{"formula": "HfO2(-111) (monoclinic, clean surface)", "case": "O atom (bonded to C, and to Hf of the surface; one of 2 alike) of intact adsorbed CO2, coverage = 0.76/nm2", "xc": "HSE06 ΔSCF on r²SCAN+rVV10 geometries", "remark": "not checked against measurements", "ΔBE(O 1s) vs. O bonded to C in CO2(g) [eV]": -4.69}
{"formula": "orthorhombic barium monosilicide", "sg": "Cmcm", "case": "crystal structure from r2SCAN, cell edges c, a, b in order of increasing length", "xc": "PBEsol + Boltzmann transport with a constant mean free path", "remark": "the same calculation in r2SCAN missed its lab check; the mean Hall coefficient's sign depends on the scattering that is assumed; so anisotropic that a polycrystal's value can lie far from the mean", "weak-field ordinary Hall coefficient at 295 K with the magnetic field along the a axis [×10⁻¹⁰ m³/C]": -27.0, "ordinary low-field Hall coefficient R_H for B ∥ b at 295 K (negative for electrons) [×10⁻¹⁰ m³/C]": 21.1, "low-field ordinary Hall coefficient R_H at 295 K for B ∥ c [×10⁻¹⁰ m³/C]": -34.5, "ordinary ⟨R_H⟩ (295 K, B → 0, orientation average) [×10⁻¹⁰ m³/C]": -13.5}
{"formula": "hydroxylated α-Al2O3(0001) termination with 15.3 μ-OH/nm²", "case": "Ru atom (in C5H5Ru; bonded to 5 C, and to 3 O of the surface) of the adsorbed product of the step O-H* + RuCp2 → O-Ru(C5H5)* + CpH, coverage = 0.73/nm2", "xc": "PBEsol ΔSCF on r²SCAN+rVV10 geometries", "remark": "not checked against measurements; the product may have lower forms; less sure for a transition metal in a compound", "core-level Ru 3d5/2 binding-energy shift (relative to Ru bonded to 10 C in gaseous RuCp2) [eV]": -1.45}
{"formula": "NiAl(001)/KNbO3(001)/NiAl(001) capacitor (P4mm film, Ni-terminated electrodes) under short-circuit boundary conditions", "case": "t_FE = 17 cation layers, NbO2-terminated, NiAl (CsCl type) strained to the FE lattice, sharp interfaces, single domain, layer index starting at the interface at the tail of P", "xc": "r²SCAN+rVV10", "remark": "not checked against measurements", "mean Bader charge per cation in cation plane 7 [e]": 2.86, "mean Bader charge per cation in cation plane 8 [e]": 0.83, "mean Bader charge per cation in cation plane 9 [e]": 2.85, "mean Bader charge per cation in cation plane 10 [e]": 0.83, "mean Bader charge per cation in cation plane 11 [e]": 2.85, "mean Bader charge per cation in cation plane 12 [e]": 0.83}
{"formula": "the gas-phase dissociative electron attachment e⁻ + Nb(NMe2)5 → Nb(NMe2)4⁻ + NMe2", "xc": "PBE0-D3(BJ)//ωB97X-D3(BJ)", "remark": "not checked against measurements; a ground state's spin is unsure", "thermochemical onset at 0 K [eV]": 2.30}
{"formula": "first intermediate in the aqueous cleavage of the Si-Si bond of Si(SiH3)2(OH)-SiH3 (a cluster model of silicon) by water (helped by ethylenediamine)", "case": "3 further explicit waters, etchant at 1 mol/L, associative path; at this point: adduct", "xc": "B3LYP-D4/C-PCM", "Si–Si(leaving group) distance [angstrom]": 2.357}
{"formula": "Lu-substituted Al0.75Sc0.25N in the layered hexagonal phase, kept flat, with Lu at 8.33% cation-site occupancy", "case": "stress-free, Al32Sc12Lu4N48 SQS supercell, one configuration", "xc": "r²SCAN+rVV10", "ECN of Al": 4.5, "average bond length l_av of Al [angstrom]": 1.977, "ECN of Lu": 4.9, "average bond length l_av of Lu [angstrom]": 2.174, "ECN of Sc": 4.8, "average bond length l_av of Sc [angstrom]": 2.113}
{"formula": "the gas-phase ion-pair formation e⁻ + ScMe3 → ScMe2⁺ + CH3⁻ + e⁻", "xc": "PBE0-D3(BJ)//ωB97X-D3(BJ)", "remark": "not checked against measurements", "thermochemical onset at 0 K [eV]": 8.89}
{"formula": "Si0.5Ge0.5(100)-(2×1):Cl (1 Cl per dimer atom)", "case": "reaction SiH3Me → SiH2Me* + H* (SiH3Me = methylsilane), 1.22 nm² supercell, gas pressure 10 Pa", "xc": "transition-state theory on r²SCAN+rVV10", "remark": "this method missed its lab check on sticking probabilities; one random arrangement of the alloy; the product can fall back, so it assumes a further step that takes 1 s; with estimated vibrations", "log10 of the net turnover frequency in s⁻¹ at 150 °C, neglecting competing reactions": -19.2, "log10 of the net turnover frequency in s⁻¹ at 250 °C, neglecting competing reactions": -16.7, "log10 of the net turnover frequency in s⁻¹ at 350 °C, neglecting competing reactions": -16.0, "log10 of the net turnover frequency in s⁻¹ at 450 °C, neglecting competing reactions": -15.5}
{"formula": "gas-phase dissociative ionization e⁻ + AlMe(NMe2)2 → AlMe(NMe2)⁺ + NMe2 + 2 e⁻", "xc": "PBE0-D3(BJ)//ωB97X-D3(BJ)", "remark": "not checked against measurements", "thermochemical onset at 0 K [eV]": 10.01}
{"formula": "fourth intermediate in the aqueous cleavage of the Si-N bond of SiF3-N(SiH3)2 (a cluster model of silicon nitride) by water (helped by H2SO4)", "case": "3 further explicit waters, etchant at 1 mol/L, its parts already together, associative path; at this point: adduct", "xc": "ωB97M-V/SMD//B3LYP-D4", "WBI of the Si–N bond to the leaving group": 0.44, "IAO charge on the central Si atom [e]": 2.00, "IAO atomic charge on the departing N atom [e]": -1.10, "bond order (Wiberg) of the new Si–O linkage": 0.72}
{"formula": "the reaction Ru(EtCp)* + O* → Ru(cyclo[C(CHCH3)CHCHCHCH])* + OH* on Ru(0001)", "xc": "harmonic transition-state theory on r²SCAN+rVV10//rev-vdW-DF2", "remark": "the same calculation in rev-vdW-DF2 missed its lab check on barriers; the barrier may be too low, as DFT didn't follow the whole path", "log10 of the forward reaction rate per site in s⁻¹ at unit coverages and 200 °C": -3.2, "log10 of the forward reaction rate per site in s⁻¹ at unit coverages and 300 °C": -0.4, "log10 of the forward reaction rate per site in s⁻¹ at unit coverages and 400 °C": 1.5, "common logarithm of the rate constant of the back reaction in s⁻¹ per site, at 300 °C and unit coverages": 4.7}